Simulation summary

## [CoCl2(H2O)4]⁺(aq) + Cl⁻(aq) ⇌ [CoCl3(H2O)3](aq) + H2O
r2SCAN-D4/SMD//B3LYP-D4 with no outer waters results
remark: the same calculation in ωB97M-V/SMD missed its lab check; the method's mean absolute error on like measurements is 8.8 log units; a closed shell was kept, though an open one is lower
log10 of the binding constant at 25 °C: 10.3

## clean (111) facet of Cu, (cyclopentadienyl)tris(dimethylamido)hafnium adsorbed on a full inhibitor layer of methanesulfonic acid (bound by MeSO3H → CH3SO3* + ½ H2; 5.4 per nm²), less one molecule per cell,, surface cell area 1.48 nm²
transition-state theory on r2SCAN+rVV10 results
remark: not checked against measurements; the reference layer relaxed to a lower form; with estimated vibrations
Arrhenius activation energy of molecular desorption (250 °C): 0.75 eV
log10 of the prefactor of molecular desorption in s⁻¹ (250 °C): 19.1
log10 of the rate constant of molecular desorption in s⁻¹ (150 °C): 10.2
log10 of the rate constant of molecular desorption in s⁻¹ (250 °C): 11.9
log10 of the rate constant of molecular desorption in s⁻¹ (350 °C): 13.1